Within LAK on r²SCAN geometries, P-4m2 GaAlAs2 with 6.8×10²⁰ Te atoms/cm³ occupying 3.12% of the As positions (non-SOC calculation, ordered alloy host at its undoped r2SCAN lattice constants, periodic neutral impurity array) (remark: the same calculation in HSE06 missed its lab check) is found to have a calculated bandgap shift upon doping, measured between the host-like band edges of 0.002 eV.